DFT results

- SiO₂(101) (α-cristobalite, 4.9 single silanols/nm²), band of the bend of OH bonded to Hf and Si (one mode per cell) at the reacting site after the step Hf-O-H* + HfCl4 → Hf-O-HfCl3* + HCl (earlier: HfCl4 binds at O-H and loses Cl as HCl, then H2O replaces the grafted group's Cl with OH, releasing HCl (three times)), computational cell 1.6 nm² in area: rev-vdW-DF2 (remark: such values missed their lab check in r2SCAN+rVV10; the product may have lower forms) harmonic vibrational wavenumber ν̃ 1094 cm⁻¹
- clean 2×1-reconstructed Si(001) surface, band of the bend of SiH bonded to three Si (2 modes per cell) at the reacting site after the step GeH4(g) → GeH3* + H* (at the two atoms of one dimer (bare Si and bare Si)), computational cell 2.4 nm² in area: rev-vdW-DF2 (remark: the product may have lower forms) intensity-weighted mean harmonic frequency 591 cm⁻¹